We ran HSE06 on AgMg2GaO4 (silver magnesium gallium oxide) (I-42m) and found that its lattice constant a is 4.829 Å, its lattice constant c is 8.692 Å, its density is 4.754 g/cm³, its mean distance to the nearest neighbour is 1.945 Å, its shortest distance from O to its first shell of neighbours is 1.852 Å and its longest distance from O to its first shell of neighbours is 1.995 Å.

We ran PBEsol on Mg2AgGaTe4 (magnesium silver gallium telluride) (I-42m) (remark: without LO-TO splitting) and found that its highest zone-center phonon frequency is 261 cm⁻¹.

When intermetallic CaCu2Ag2 (I4/mmm) is calculated with HSE06, the density of states within about 0.2 eV of the Fermi level is 0.325 states/eV per atom.

We ran PET-OMat-S (machine-learned potential) on LaCuSi (P63/mmc) (-1.5% uniaxial strain along [11-20]) and found that its lowest optical phonon at the zone centre (negative if imaginary) is 76.13 cm⁻¹.

We ran r2SCAN on intermetallic Pd2MgCu3 (P4/mmm) (fixed Pd2AgCu3 cell) and found that its mean distance to the nearest neighbour is 2.586 Å and its mean distance from the Mg site to its 8 nearest neighbours is 2.649 Å.

We ran rVV10 on ZrTi2Te6 (zirconium titanium telluride) (P-31m) and found that its elastic constant C33 is 46.76 GPa, its elastic constant C44 is 14.90 GPa and its Poisson's ratio (Hill average) is 0.259.

We ran HSE06 on intermetallic VCu (P4/mmm) (remark: without LO-TO splitting) and found that its highest zone-center phonon frequency is 280 cm⁻¹.

When KGeO3 (P4mm) (fixed KSnO3 cell) is calculated with r2SCAN, the calculated band gap is 0.00 eV.

We ran r2SCAN on KScSe2 (potassium scandium selenide) (P-3m1) and found that its calculated band gap is 1.79 eV.

We ran PBEsol on ordered InP0.4As0.4Sb0.2 (I-4m2) and found that its volume is 28.2 Å³ per atom.

We ran rVV10 on Fe2InB2 (Cmmm) and found that its density of states within about 0.4 eV of the Fermi level is 0.445 states/eV per atom and its largest spin moment on one atom is 1.139 μB.

We ran r2SCAN on K3InI4 (I4/mmm) and found that its lowest optical phonon at the zone centre (negative if imaginary) is 13.11 cm⁻¹, its mean electronic relative permittivity is 3.573 and its long-wavelength refractive index (mean over directions) is 1.890.

We ran PET-OMAD-S (machine-learned potential) on intermetallic LaPd2In (R-3m) and found that its elastic constant C44 is 18.76 GPa, its Poisson's ratio (Hill average) is 0.350, its longitudinal speed of sound in a polycrystal is 3.425 km/s, its transverse speed of sound in a polycrystal is 1.644 km/s and its elastic Debye temperature is 196.9 K.

When Ti4GaN2S (P-6m2) (fixed Ti4GaC2S cell) is calculated with HSE06, the calculated band gap is 0.00 eV.

We ran EAM (force field) on intermetallic Ti8Mo2NiPd (I4/mmm) (remark: doubtful: the cell is unstable against strain in DFT) and found that its bulk modulus is 138 GPa.

We ran HSE06 on intermetallic VNi2Zn (P4/mmm) and found that its density of states within about 0.2 eV of the Fermi level is 0.372 states/eV per atom and its mean Fermi velocity is 5.396 10⁵ m/s.

When intermetallic AgTi (Cmme) (fixed MgTi cell) is calculated with mBEEF, the density of states within about 0.2 eV of the Fermi level is 0.854 states/eV per atom and the mean Fermi velocity is 2.329 10⁵ m/s.

When ordered PtSe1.75S0.25 (P3m1) is calculated with r²SCAN+D3(BJ), the formation energy is -0.45 eV per atom.

We ran PBEsol on ordered Rb0.5Na2.5P (P3m1) and found that its elastic constant C44 is 9.08 GPa, its Poisson's ratio (Hill average) is 0.253, its longitudinal speed of sound in a polycrystal is 3.923 km/s, its transverse speed of sound in a polycrystal is 2.256 km/s and its elastic Debye temperature is 250.1 K.

When BaGeSi (P-6m2) is calculated with PBEsol, the formation energy is -0.45 eV per atom.

When ordered TiPtAuIn0.5Al0.5 (P-4m2) is calculated with r2SCAN (remark: without LO-TO splitting), the highest zone-center phonon frequency is 286 cm⁻¹.

We ran r²SCAN+D4 on ordered In0.25Al0.75As0.25Sb0.75 (Cm) and found that its volume is 28.7 Å³ per atom.

We ran LDA on In6P4SbAs (Cm) (remark: doubtful: it includes the strain energy of another functional's geometry) and found that its formation energy is -0.15 eV per atom.

We ran vdW-DF-C09 on FeAuF6 (iron gold fluoride) (R-3) (remark: doubtful) and found that its hole mass (harmonic mean over directions) is 0.936 m_e.